| Crystal | Case | Method | Remark | Result |
|---|---|---|---|---|
| Cl substituting for Si at the Σ5 (310)[001] symmetric tilt grain boundary in fluorite CoSi2 | most stable site, one solute atom per 0.89 nm² | DFT-r2SCAN | - | shortest Cl-Co distance from the solute 2.17 Å; shortest Cl-Si distance from the solute 2.37 Å; Q$_{Bader}$(Cl solute) -0.78 e; Cl solute Voronoi volume 17.1 Å3 |
| Cl replacing Si at the commensurate interface of B20 CoSi(001) with O-terminated α-quartz SiO$_2$(0001) | most favorable segregation site, 1 solute per 1.54 nm², supercell with 8:7 surface cells, rotation angle 0°, in-plane strains in SiO$_2$ of 2.9% and 1.8% | DFT-r2SCAN | an idealized interface, with no sites tried inside the SiO2; the partner has distorted; the host has moments that may be an artifact; the interface was relaxed in a higher electronic state | shortest Cl-Co distance from the solute 2.20 Å; shortest Cl-O distance from the solute 2.80 Å; Q$_{Bader}$(Cl solute) -0.57 e; Hirshfeld magnetic moment of the Cl solute 0.03 μ_B; Cl solute Voronoi volume 20.5 Å3 |
| Cl replacing Co at the coincidence heterointerface of CoSi(001) in the B20 structure and the N-terminated (111) face of TiN | most favorable segregation site, 1 solute per 1.15 nm², supercell with 6:15 surface cells, rotation angle 0°, in-plane strains in TiN of 1.5% and -2.4% | DFT-r2SCAN | an idealized interface, with no sites tried inside the TiN; may not be fully relaxed; the host has moments that may be an artifact; the interface was relaxed in a higher electronic state | shortest Cl-Co distance from the solute 2.15 Å; shortest Cl-Si distance from the solute 2.28 Å; shortest Cl-N distance from the solute 2.37 Å; Q$_{Bader}$(Cl solute) -0.68 e; Cl solute Voronoi volume 14.4 Å3 |